According to HSE06, GdSnO (space group P4/nmm) has a theoretical band gap of 0.0 eV.
At the rigid-ion Morse (force field) level, Sr2Mg3O5 (space group Immm, no. 71) (under uniaxial strain of -0.8% in the [001] direction) shows a volume of 13 Å³ per atom.